gas-phase reaction HfI4 + Si(OCH3)(OSiH3)3 → Hf(OSi(OSiH3)3)I3 + CH3I, second reactant: a molecular model of a methoxy group; surface modeled: silica by r2SCAN-D4//ωB97X-D3(BJ) (remark: not checked against measurements) => ΔHr(T = 298 K) -71.5 kJ/mol
gas-phase reaction Al(N(CH3)2)2(CH3) → Al(N(CH3)2)2 + CH3 by rev-vdW-DF2//PBE0-D3(BJ) (remark: not checked against measurements) => ΔHr(T = 298 K) 333.4 kJ/mol
the gas-phase reaction CHICO → CHCO + I by optB88-vdW//PBE0-D3(BJ) => ΔHr(T = 298 K) 220.3 kJ/mol
gas-phase reaction SiH3F → SiH2 + HF by r2SCAN-D4//PBE0-D3(BJ) => 298 K reaction enthalpy 369.3 kJ/mol
the gas-phase reaction SiCl(CH3)3 + cyclo[OSiH2OSiH2OSiH2OSiH2] → Si(CH3)3(OSiH2OSiH2OSiH2OSiH2Cl), second reactant: a molecular model of a siloxane ring of four Si; surface modeled: silica by ωB97M-V//ωB97X-D3(BJ) (remark: not checked against measurements) => ΔHr(T = 298 K) -9.0 kJ/mol, reaction Gibbs energy ΔrG at 100 °C and 1 bar 51.0 kJ/mol, reaction Gibbs energy ΔrG at 200 °C and 1 bar 68.5 kJ/mol, reaction Gibbs energy ΔrG at 300 °C and 1 bar 85.9 kJ/mol, reaction Gibbs energy ΔrG at 400 °C and 1 bar 103.3 kJ/mol
the gas-phase reaction Zr(N(CH3)2)4 → Zr(CH3NCH2)(N(CH3)2)2 + HN(CH3)2 by ωB97M(2)//PBE0-D3(BJ) (remark: not checked against measurements) => ΔHr(T = 298 K) 230.6 kJ/mol
oxidative addition step Rh(acac)(CO) (g) + SiH2Cl2 (g) → Rh(SiH2Cl)(acac)Cl(CO) (g), acac: acetylacetonate by PW6B95-D3(BJ)//ωB97X-D3(BJ) (remark: the same calculation in ωB97M-V missed its lab check on transition metals' reaction enthalpies) => ΔHr(T = 298 K) -116.7 kJ/mol
the gas-phase reaction Al(N(CH3)2)F2 → Al(CH3NCH2)F + HF by rev-vdW-DF2//PBE0-D3(BJ) (remark: not checked against measurements) => ΔHr(T = 298 K) 344.5 kJ/mol
gas-phase protolysis MoCp(CO)2(NO) + HCOOH → Mo(HCOO)(CO)2(NO) + CpH by PBE0-D3(BJ)//ωB97X-D3(BJ) (remark: the same calculation in ωB97M-V missed its lab check on transition metals' reaction enthalpies) => ΔHr(T = 298 K) 97.8 kJ/mol
the gas-phase reaction Mo(NEtMe)5 → MoH(NEtMe)4 + MeN=CHMe by PBE0-D3(BJ) (remark: not checked against measurements) => 298 K reaction enthalpy 102.4 kJ/mol, entropy of reaction, ΔS_rxn (T = 298 K, P = 1 bar) 201 J/(mol K)
gas-phase reaction HfBr4 → HfBr3 + Br by ωB97M(2)//PBE0-D3(BJ) (remark: not checked against measurements) => ΔHr(T = 298 K) 437.1 kJ/mol
gas-phase reaction GaH2(OtBu) → GaH2(OH) + Me2C=CH2 by ωB97M(2)//PBE0-D3(BJ) (remark: not checked against measurements) => 298 K reaction enthalpy 60.2 kJ/mol
the gas-phase addition RuOF4 + BH3 → RuH(BH2O)F4 by PBE0-D3(BJ)//ωB97X-D3(BJ) (ωB97X-V for some structures) (remark: not checked against measurements; spin-contaminated; a species has a lower, rearranged form) => ΔHr(T = 298 K) -168.6 kJ/mol
the gas-phase reaction SiMe3(NHSiMe3) + NH3 → SiMe3(NH2) + SiMe3(NH2) by PBE0-D3(BJ) (remark: not checked against measurements) => 298 K reaction enthalpy 17.7 kJ/mol, entropy of reaction, ΔS_rxn (T = 298 K, P = 1 bar) 39 J/(mol K)
gas-phase reaction Al(NEtMe)3 + H2O → Al(NEtMe)2(OH) + HNEtMe by ωB97M-V//PBE0-D3(BJ) (remark: not checked against measurements) => 298 K reaction enthalpy -53.6 kJ/mol, Gibbs free energy of reaction at 298 K and 1 bar -65 kJ/mol, Gibbs free energy of reaction at 500 K and 1 bar -74 kJ/mol, Gibbs free energy of reaction at 700 K and 1 bar -84 kJ/mol
gas-phase reaction SiI2(CH3)2 → SiI2CH2 + CH4 by ωB97M(2)//PBE0-D3(BJ) (remark: not checked against measurements) => ΔHr(T = 298 K) 240.2 kJ/mol
ligand-exchange pathway from ZrF4 + AlH3 to ZrHF3 + AlH2F in the gas phase by ωB97M-V//ωB97X-D3(BJ) (remark: not checked against measurements) => ΔHr(T = 298 K) 30.0 kJ/mol, reaction Gibbs energy ΔrG at 100 °C and 1 bar 21.0 kJ/mol, reaction Gibbs energy ΔrG at 200 °C and 1 bar 18.6 kJ/mol, reaction Gibbs energy ΔrG at 300 °C and 1 bar 16.3 kJ/mol, reaction Gibbs energy ΔrG at 400 °C and 1 bar 13.9 kJ/mol
gas-phase reaction Ru(acac)3 → Ru(acac)2 + acac, acac: acetylacetonate by ωB97M(2)//PBE0-D3(BJ) (remark: not checked against measurements) => ΔHr(T = 298 K) 340.5 kJ/mol
gas-phase reaction GaCl2(O2CH) → GaHCl2 + CO2 by CCSD(T)//PBE0-D3(BJ) (remark: not checked against measurements) => 298 K reaction enthalpy 78.4 kJ/mol
the gas-phase reaction MoOCl4 + HOSiH2OSiH2OH → MoO(OSiH2OSiH2OH)Cl3 + HCl, second reactant: a molecular model of a pair of neighbouring silanols; surface modeled: silica by CCSD(T)//ωB97X-D3(BJ) (remark: not checked against measurements; the new group bends back onto the metal, which a surface may not allow) => ΔHr(T = 298 K) -62.8 kJ/mol
the gas-phase reaction TaF5 + H2 → TaHF4 + HF by CCSD(T)//PBE0-D3(BJ) (remark: not checked against measurements) => 298 K reaction enthalpy 163.2 kJ/mol
gas-phase reaction Hf(CH3)2Cp2 + C6H5OH → Hf(OC6H5)(CH3)Cp2 + CH4, second reactant: a molecular model of a phenolic hydroxyl; surface modeled: an oxidised carbon mask, or a resist by PW6B95-D3(BJ)//ωB97X-D3(BJ) (remark: not checked against measurements) => ΔHr(T = 298 K) -187.7 kJ/mol
vapor-phase conversion of Al(CH3)2Cl and CH3 into Al(CH3)2 and CH3Cl by an abstraction mechanism by CCSD(T)//ωB97X-D3(BJ) => ΔHr(T = 298 K) 168.3 kJ/mol
gas-phase reaction SiO → O + Si by optB88-vdW//PBE0-D3(BJ) (remark: not checked against measurements) => ΔHr(T = 298 K) 815.9 kJ/mol